Within r2SCAN+rVV10, SiO2 in Pna21 is found to have a theoretical band gap of 6.45 eV. In experiments on SiO2 (amorphous, fused silica), the band gap is 9.0 eV (298 K).